{"formula": "AlGa3O6", "sg": "Cm", "xc": "WC", "remark": "doubtful: it includes the strain energy of another functional's geometry", "mixing energy relative to Al2O3 and Ga2O3 in the C2/m structure [meV atom⁻¹]": -6.132}